Computed values

According to G0W0@ωB97X-D3(BJ)//ωB97X-D3(BJ), gaseous SnF4(thf) (name: tetrafluoro(tetrahydrofuran)tin) (remark: not checked against measurements) has a binding energy of occupied level 2, counted from the highest, with levels of like energy grouped of 13.4 eV, a binding energy of occupied level 3, counted from the highest, with levels of like energy grouped of 13.7 eV, a binding energy of occupied level 4, counted from the highest, with levels of like energy grouped of 13.9 eV, a binding energy of occupied level 5, counted from the highest, with levels of like energy grouped of 13.9 eV, a binding energy of occupied level 6, counted from the highest, with levels of like energy grouped of 14.3 eV and a binding energy of occupied level 7, counted from the highest, with levels of like energy grouped of 14.7 eV.
At the HSE06 level, the Sc_{Hf}–N_{O} complex in hafnium oxide [No. 29] (charge +1, spin 1/2, on the O site with 3 Hf at a mean 2.10 Å, about C1 symmetry, nucleus: N with 1 O at 1.39 Å, 1 Sc at 2.08 Å and 1 Hf at 2.19 Å, part of the defect and with the most spin) (remark: the electron may be partly the host's own) shows a smallest-magnitude principal value of the ¹⁴N hyperfine tensor of -9.30 MHz, a ¹⁴N A-tensor eigenvalue of intermediate magnitude of -11.7 MHz, a ¹⁴N hyperfine A-tensor eigenvalue with the largest absolute value of 109 MHz and a core contribution to A_iso(¹⁴N) of -39.9 MHz.